First-principles data

| Compound | Symmetry | Theory | Density of states N(E) averaged over approximately E_F ± 0.2 eV [states/eV per atom] |
|---|---|---|---|
| Cu₂MgPd₃ | P-3m1 | DFT-HSE06 | 0.276 |